r2SCAN predicts that MgPdPtCu [No. 47] has a states at Fermi level with spin-orbit coupling of 0.39 per eV per atom.

r2SCAN predicts that Ba₆Pd₃Au [No. 11] has a states at Fermi level with spin-orbit coupling of 0.64 per eV per atom.

r2SCAN predicts that Y4Pt2O [P21/m] has a states at Fermi level with spin-orbit coupling of 0.76 per eV per atom and a cohesive energy with spin-orbit coupling of 5.87 eV/atom.

r2SCAN predicts that Mg₄Au₂Ga [No. 166] has a states at Fermi level with spin-orbit coupling of 0.31 per eV per atom.